Simulation summary

- Pd2Sr3Ge4 [C2/m]: r2SCAN elastic modulus c46 -1.7 GPa
- NbHf4C5 [I4/m]: r2SCAN elastic modulus c16 10.0 GPa
- TaZr5Sb2 [I4/mcm]: r2SCAN elastic modulus c11 215 GPa, elastic modulus c12 78.3 GPa, elastic modulus c13 54.3 GPa, elastic modulus c33 186 GPa, elastic modulus c44 35.4 GPa, elastic modulus c66 79.3 GPa
- In11Sr3 [Immm]: r2SCAN elastic modulus c11 56.2 GPa, elastic modulus c12 36.2 GPa, elastic modulus c13 31.9 GPa, elastic modulus c22 53.5 GPa, elastic modulus c23 30.8 GPa, elastic modulus c33 53.3 GPa